Computed values

Q: What does r²SCAN give for interstitial B at the C core of the basal 90° Shockley partial in SiC in #186 (4H polytype, Burgers vector 1/3⟨1-100⟩, line along ⟨11-20⟩, glide plane (0001), core structure: glide set, with the single-period reconstruction, one defect per 12.3 Å of line)?
A: The shortest interatomic distance from B in the bulk crystal (charge state +1) is 1.74 Å and the Löwdin charge of B in the bulk, charge state +1 is -0.25 e.